SrGeF6 [Fm-3m] was studied in DFT-HSE06, where its unit cell dimension a equals 8.426 angstrom, its density equals 3.045 g/cm3, its average nearest-neighbor distance equals 1.875 angstrom and its smallest interatomic separation equals 1.798 angstrom.

Within DFT-r2SCAN, a germanium atom occupying a silicon lattice site (Ge_Si) (next to 4 Mn and 1 Si) in MnFeSi4 [P4/mmm] (site fraction 1/36) is found to have a unit cell dimension a of 2.717 angstrom, a unit-cell parameter c of 10.23 angstrom, a ⟨dNN⟩ (dopant site, 5-fold coordination) of 2.422 angstrom and a relative variation of the volume per atom of 0.445 %.